Ag3RbTe2 (P-3m1) by optPBE-vdW (remark: doubtful: it relaxed to a cell whose proportions differ from the given one's by over 8%) => lowest optical phonon at the zone centre (negative if imaginary) 31.82 cm⁻¹